Q: What does DFT-LDA give for the (110) surface of indium(III) antimonide-I (4.6 Å thick)?
A: The γ_surf is 0.4 J m⁻².

Q: What does DFT (PBEsol) give for the (100) surface of As2Ru2Sr [No. 139] (4.2 Å thick)?
A: The γ_surf is 1.5 J m⁻².

Task: estimate the MACE-MPA-0 (machine-learned potential) result for the (010) surface of HfN3RuTi [No. 44] (4.1 Å thick).
Answer: γ_surf 1.0 J m⁻²

Task: estimate the SCC-DFTB (tight binding) result for the (0001) surface of 4H-elemental silver (11.7 Å thick).
Answer: γ_surf 1.1 J m⁻²
In the lab, Ag (Fm-3m) shows a mean surface energy of 1.14 J/m².

Q: What does MACE-MPA-0+D3(BJ) (machine-learned potential) give for the (10-10) surface of Al3AsIn3P3Sb2 [No. 157] (12.6 Å thick)?
A: The γ_surf is 0.4 J m⁻².

Task: estimate the DFT (PBEsol) result for the (110) surface of DyNiSb [F-43m] (4.4 Å film).
Answer: γ_surf 1.2 J m⁻²

Task: estimate the DFT (PBEsol) result for the (100) surface of orthorhombic Ag3Sn (4.8 Å thick).
Answer: γ_surf 0.8 J m⁻²

Task: estimate the PET-OMat-S (machine-learned potential) result for the (0001) surface of rhombohedral antimony [No. 166] (11.0 Å thick).
Answer: γ_surf 0.2 J m⁻²

Q: What does DFT (PBEsol) give for the (001) surface of C49 zirconium disilicide (9.1 Å thick)?
A: The γ_surf is 1.7 J m⁻².

Q: What does DFT (PBEsol) give for the (11-20) surface of CoPd [No. 187] (6.6 Å thick)?
A: The γ_surf is 2.1 J m⁻².

Q: What does MACE-MPA-0 (machine-learned potential) give for the (110) surface of TiVGe2Si2 [F222] (6.3 Å film)?
A: The γ_surf is 1.7 J m⁻².

Task: estimate the PBE+rVV10L result for the (110) surface of Mo2W3 [No. 12] (12.6 Å thick) (remark: doubtful: it includes the strain energy of another functional's geometry).
Answer: γ_surf 3.7 J m⁻²

Task: estimate the rSCAN result for the (11-20) surface of wurtzite AlAs [P63mc] (10.0 Å film).
Answer: γ_surf 0.8 J m⁻²

Task: estimate the DFT (PBEsol) result for the (001) surface of fcc ruthenium metal (21.0 Å thick) (remark: doubtful: it includes the strain energy of another functional's geometry).
Answer: γ_surf 3.4 J m⁻²

Q: What does PET-OMat-S+D3(BJ) (machine-learned potential) give for the (110) surface of silicon dioxide [No. 82] (18.5 Å thick)?
A: The γ_surf is 1.7 J m⁻².
Measurements on SiO2 (phase not stated) find a mean surface energy of 0.307 J/m² (silica).

Task: estimate the DFT (PBEsol) result for the (11-20) surface of In3AsSb2 [P-3m1] (6.2 Å film).
Answer: γ_surf 0.6 J m⁻²

Task: estimate the DFT (PBE) result for the (11-20) surface of AlGaSb2 [No. 160] (8.8 Å thick).
Answer: γ_surf 0.5 J m⁻²

Task: estimate the SevenNet-l3i5 (machine-learned potential) result for the (100) surface of MnO4V [No. 65] (6.4 Å thick).
Answer: γ_surf 0.8 J m⁻²

Task: estimate the Buckingham (force field) result for the (010) surface of brookite TiO2 [Pbca] (13.8 Å film).
Answer: γ_surf 2.2 J m⁻²
Experimentally, TiO2 (brookite, Pbca) has a mean surface energy of 1 J/m² (calorimetry).

Task: estimate the DFT (PBE) result for the (100) surface of ScCuP2 [P4/nmm] (7.2 Å film).
Answer: γ_surf 1.3 J m⁻²

Q: What does DFT-LDA give for the (010) surface of CuGaSSe [No. 9] (3.9 Å thick) (remark: doubtful: it includes the strain energy of another functional's geometry)?
A: The γ_surf is 0.5 J m⁻².

Task: estimate the PET-OMAD-S+D3(BJ) (machine-learned potential) result for the (11-20) surface of CdS4TeZn4 [No. 160] (8.0 Å thick).
Answer: γ_surf 0.6 J m⁻²

Task: estimate the PET-OMat-S (machine-learned potential) result for the (110) surface of Li2PbSn [No. 225] (5.0 Å thick).
Answer: γ_surf 0.4 J m⁻²

Task: estimate the DFT (PBE) result for the (100) surface of CoNiSi2 [No. 31] (7.9 Å thick).
Answer: γ_surf 2.0 J m⁻²

Q: What does DFT (PBE) give for the (001) surface of dimolybdenum carbide [No. 60] (7.8 Å thick) (remark: doubtful: it includes the strain energy of another functional's geometry)?
A: The γ_surf is 3.3 J m⁻².

Task: estimate the AM05 result for the (110) surface of VNiSi [F-43m] (7.7 Å film) (remark: doubtful: it includes the strain energy of another functional's geometry).
Answer: γ_surf 2.3 J m⁻²

Task: estimate the DFT (PBE) result for the (110) surface of δ-hafnium mononitride (4.8 Å thick).
Answer: γ_surf 2.8 J m⁻²

Task: estimate the DFT (PBEsol) result for the (010) surface of Cd4SSeTe2 [Cm] (11.0 Å film).
Answer: γ_surf 0.3 J m⁻²

Task: estimate the PET-OMAD-S (machine-learned potential) result for the (11-20) surface of Mg2PBr [R3m] (8.5 Å film).
Answer: γ_surf 0.3 J m⁻²

Q: What does rigid-ion Morse (force field) give for the (0001) surface of α-Al2O3 [R-3c] (10.8 Å film)?
A: The γ_surf is 2.7 J m⁻².
Experiment gives Al2O3 (R-3c) a mean surface energy of 1 J/m² (from equilibrium with liquid nickel, sessile drop).

Task: estimate the PBE+D3(BJ) result for the (001) surface of rock-salt strontium sulphide [No. 225] (9.0 Å thick).
Answer: γ_surf 0.6 J m⁻²

Q: What does PET-MAD-S 1.6 (machine-learned potential) give for the (110) surface of zinc-blende aluminium phosphide [No. 216] (11.6 Å thick)?
A: The γ_surf is 1.0 J m⁻².